Computed values

GGA-PBE predicts that Cu12 Ge1 Si1 Sn2 (Fmm2) (-3% biaxial strain in the (010) plane) has an a of 8.250 angstrom, a unit cell dimension b of 11.57 angstrom, a c-axis length of 9.014 angstrom, a calculated density of 8.494 g/cm³, a mean NN distance of 2.558 angstrom and a minimum first-shell distance around Ge of 2.569 angstrom.